DFT results

Within r2SCAN+rVV10, Gd_Bi in BiSbTe3 [P2/m, #10] (an ordered alloy) is found to have a Bader charge of the Gd atom in charge state 0 of 1.72 e.